First-principles data

Calculations on neutral Ge on the C site in ordered SnSi₁.₅Ge₁.₅C in C2 (cell size N_atoms = 30) with r²SCAN yield an average outward relaxation of the first-neighbor shell around the defect of 0.355 Å and a largest host-atom relaxation distance of 0.372 Å.

Calculations on a (0 0 1)-oriented TiCoP surface in Pnma (film thickness 10.2 Å) with HISS yield an electronic density of states near the Fermi level (within about 0.2 eV) of 0.185 states/eV per atom.

Calculations on a (1 1 0)-oriented Ag₃Cu₂ surface in I4/mmm (film thickness 7.9 Å) with r²SCAN yield a nearest-neighbor distance averaged over all atoms of 2.579 Å, a height difference between the highest and lowest nuclei in the film of 6.235 Å and a shortest interatomic distance of 2.382 Å.

Calculations on a (1 1 0)-oriented Ba₂FeBiO₆ surface in Fm-3m (film thickness 11.7 Å) with r²SCAN (remark: not the ground state) yield a work function φ of 4.8 eV.

With r²SCAN, we obtain for Mn on the Ti site in TiCuAl₅ in R3m (1/4 substitution) (remark: doubtful: it includes the strain energy of another functional's geometry) a ΔE_sub of -0.1 eV.

Calculations on a neutral Mg-on-Ga antisite in Mg2Co3Ga in R-3m (24-atom cell, from the pure elements) with PET-OMat-S (machine-learned potential) yield a ΔE_f of 1.3 eV.

Calculations on Pb on the Ga site (site 2 of 4) in ordered Ga₀.₈Al₀.₂P₀.₆Sb₀.₄ in Cm (1/12 substitution) with HSE (remark: doubtful: it includes the strain energy of another functional's geometry) yield a ΔE_sub of 2.1 eV.

With GGA-PBEsol, we obtain for a film, in (100) orientation, of CaPt₂Ga₂ (ca. 8 Å thick, in the ordered crystal's own setting, outermost Ca sites occupied by Eu) a nearest-neighbor distance averaged over all atoms of 2.614 Å, a height difference Δz between the highest and lowest atoms of 6.256 Å and a d_NN between a substituted site and the rest of the film of 3.048 Å.

With r²SCAN, we obtain for a neutral As vacancy defect (site 1 of 2) in ordered In₀.₄Al₀.₆As₀.₈Sb₀.₂ in I-4m2 (cell size N_atoms = 30) an average outward relaxation of the first-neighbor shell around the defect of -0.140 Å and a largest host-atom relaxation distance of 0.853 Å.

Calculations on ordered Hf₀.₅Zr₀.₅MoSi in Pmn2₁ with GGA-PBEsol yield an atomic volume of 16 Å³ per atom.

With r²SCAN, we obtain for a (1 0 0)-oriented YFeB surface in P4/nmm (film thickness 12.3 Å) (remark: doubtful) an electronic density of states near the Fermi level (within about 0.2 eV) of 0.630 states/eV per atom, a spin polarization near the Fermi level of -25.90 % and a maximum spin magnetic moment on a single atom of 1.494 Bohr magnetons.

Calculations on a (11-20)-oriented Co₂AgCu surface in R3m (film thickness 6.5 Å) with GGA-PBEsol yield a net magnetization of 0.9 μB/atom.

Calculations on a (0 1 0)-oriented Na₂Cu₂CrTe₄ surface in C2/m (film thickness 4.0 Å) with MACE-MPA-0 (machine-learned potential) yield a surface energy γ of 0.2 J/m^2.

With r²SCAN, we obtain for Y₅ZrSb₆ in C2/m an electronic density of states near the Fermi level (within about 0.4 eV) of 0.281 states/eV per atom.

With r²SCAN, we obtain for a (1 1 0)-oriented Ti₃W₂Zn surface in P4/mmm (film thickness 9.0 Å) a work function φ of 4.7 eV.

With r²SCAN, we obtain for a (0 0 1)-oriented BaIrIn₂ surface in Cmcm (film thickness 4.0 Å) an electronic density of states near the Fermi level (within about 0.2 eV) of 0.921 states/eV per atom.

With GGA-PBEsol, we obtain for a (1 0 1)-oriented Cs₂TeI₄ surface in I4/mmm (film thickness 12.9 Å) a calculated min. direct gap of 1.657 eV.

With GGA-PBEsol, we obtain for HfTi₂VO₈ in Immm an isotropic aggregate V_P of 7.918 km/s, a transverse wave speed c_T in a polycrystalline solid of 4.229 km/s and an elastic Debye temperature θ_D of 638.6 K.

Calculations on a neutral Se vacancy defect in Ba₄BiSe₂ in I4₁/amd (cell size N_atoms = 28) with BEEF-vdW (remark: doubtful: the average over energy may be far from the value at the Fermi level itself, and can even change the other way) yield an electronic density of states near the Fermi level (within about 0.4 eV) of 0.764 states/eV per atom.

Calculations on As on the S site (next to 3 Ag, 2 Ba and 1 Bi) in Ba₂Ag₅BiS₆ in C2/m (dopant: As, 8.33%) with HSE yield a calculated largest E_g near the Fermi energy of 1.657 eV and a calculated HOMO-LUMO gap of 0.000 eV.

Calculations on a (0 0 1)-oriented AuIn₃ surface in Pmmn (film thickness 18.1 Å) with PET-OMat-S (machine-learned potential) yield a surface energy γ of 0.3 J/m^2.

With WC, we obtain for a (1 0 0)-oriented TiCu₂ surface in Cmcm (film thickness 3.9 Å) a work function φ of 4.6 eV.

Calculations on KScTeS in C2/m with r²SCAN yield a unit-cell edge length a of 16.23 Å, a b-axis length of 4.063 Å, a unit cell dimension c of 6.888 Å, a ρ of 3.565 g/cc, a nearest-neighbor distance averaged over all atoms of 2.810 Å and a β (conventional cell) of 91.21 deg.

With WC, we obtain for C on the O site in zircon-type ZrSiO₄ (1/24 substitution) (remark: doubtful: it includes the strain energy of another functional's geometry) a ΔE_sub of 8.9 eV.

Calculations on a (0 0 1)-oriented Ag₃Te₂ surface in P-42₁m (film thickness 15.4 Å) with HSE yield a work function φ of 5.4 eV.

With optB88-vdW, we obtain for La5CS4 in I4/m (remark: doubtful: it includes the strain energy of another functional's geometry) a formation enthalpy of -1.9 eV atom⁻¹.

With GGA-PBEsol, we obtain for Cu on the Ni site in Ni₂AgSn₄ in R-3m (1/8 substitution) an electronic density of states near the Fermi level (within about 0.4 eV) of 0.376 states/eV per atom.

Calculations on Pd on the Cu site in Ti₂CuSn in P4/mmm (1/8 substitution) with r²SCAN yield a ΔE_sub of -0.8 eV.

With r²SCAN, we obtain for a neutral Mg vacancy defect (5-fold site) in CaMg₄Rh in Pmma (24-atom simulation cell, with respect to the elemental phases) a ΔE_f of 1.5 eV.

With r²SCAN, we obtain for CsO₃Br in R3m an atomic volume of 20 Å³ per atom.

Calculations on HfPdCu in I4mm with GGA-PBEsol (remark: without LO-TO splitting) yield a top zone-centre optical mode of 197 cm⁻¹.

Calculations on a (1 0 1)-oriented NbNi₂Zn₃ surface in P4/mmm (film thickness 10.9 Å) with LDA (remark: doubtful: it includes the strain energy of another functional's geometry) yield a surface energy γ of 2.8 J/m^2.